* orthorhombic La<sub>2</sub>YPt<sub>4</sub>Ga<sub>3</sub> (space group C222, #21), Al<sub>Ga</sub> (8-fold site), 1 of 9 replaced: r²SCAN (remark: doubtful) ΔE<sub>sub</sub> 0.0 eV
* tetragonal MgPt<sub>2</sub>Al (space group I4/mmm, #139), Ag<sub>Mg</sub>, 1 of 8 replaced: r²SCAN ΔE<sub>sub</sub> 1.5 eV
* Sr2Ga2Al (space group C2/m), Ge substituting for Ga (9-fold site), 1 in 12: HSE06 ΔE<sub>sub</sub> -0.6 eV
* Hf2Nb2In (space group I4/mmm), Zn substituting for In, 1 in 5: SevenNet-0 (machine-learned potential) (remark: doubtful: it relaxed to a cell whose proportions differ from the given one's by over 8%) ΔE<sub>sub</sub> 0.2 eV
* orthorhombic Ti<sub>4</sub>N (space group Cmmm, #65), As<sub>N</sub>, 1 of 6 replaced: r²SCAN+D3(BJ)-ATM ΔE<sub>sub</sub> 4.6 eV
* TlCuPSe3 (space group P21/c), In substituting for Tl, 1 in 8: BEEF-vdW (remark: doubtful: it includes the strain energy of another functional's geometry) ΔE<sub>sub</sub> 0.3 eV
* orthorhombic Zr<sub>4</sub>C<sub>3</sub>O (space group Cmmm, #65), P<sub>O</sub>, 1 of 4 replaced: r²SCAN+rVV10 ΔE<sub>sub</sub> 4.4 eV
* Pb7S3Se4 (space group Cm), Te substituting for Se (site 1 of 4), 1 in 12: vdW-DF-C09 (remark: doubtful: it includes the strain energy of another functional's geometry) ΔE<sub>sub</sub> 0.6 eV
* SnGeSi3 (space group R-3m), Sb substituting for Sn, 1 in 6: LDA (remark: doubtful: it includes the strain energy of another functional's geometry) ΔE<sub>sub</sub> 0.5 eV
* trigonal Sr<sub>3</sub>Al<sub>3</sub>Ge<sub>2</sub>SbO<sub>14</sub> (space group P321, #150), Sc<sub>Sr</sub>, 1 of 6 replaced: r²SCAN ΔE<sub>sub</sub> 1.8 eV
* orthorhombic Y<sub>4</sub>AlS<sub>3</sub> (space group Cmmm, #65), O<sub>S</sub> (site 2 of 2), 1 of 12 replaced: HSE06 ΔE<sub>sub</sub> -0.6 eV
* trigonal Ta<sub>2</sub>NbWS<sub>8</sub> (space group P3m1, #156), Se<sub>S</sub> (site 4 of 8), 1 of 32 replaced: GAM (remark: doubtful: it includes the strain energy of another functional's geometry) ΔE<sub>sub</sub> 0.4 eV